Computed values

compound & space group & case & theory & remark & result \\
\hline
rhombohedral Mg$_{2}$Hg$_{3}$Se$_{3}$Te$_{2}$ & R3m & +3% equibiaxial strain in (0001), other strain components zero & PET-OMAD-S+D3(BJ) (machine-learned potential) & - & min. optical phonon freq. at Γ (imag. as negative) 16.33 1/cm \\
tetragonal Mg$_{2}$CdO$_{3}$ & I4/mmm & - & DFT-PBEsol & without LO-TO splitting & ω$_{max}$(Γ) 556 1/cm \\
monoclinic Ba$_{2}$Ca$_{2}$SiGeS$_{8}$ & Pm & - & DFT-PBEsol & doubtful: the cell and its end members may not have kept one structure & excess enthalpy over a mechanical mixture of P21/m BaCaGeS$_{4}$ and P21/m BaCaSiS$_{4}$ 0.954 meV atom⁻¹ \\
Pb2Si3C4Ge & R3m & at 6 GPa & PET-OMat-S (machine-learned potential) & - & volume 15.0 Å³ per atom \\